First-principles data

| Formula | Space group | System | Theory | Calculated smallest direct gap [eV] |
|---|---|---|---|---|
| orthorhombic CaAg2GeS4 | I222, no. 23 | uniaxially strained by +1.5% along [100] | HSE06 | 1.722 |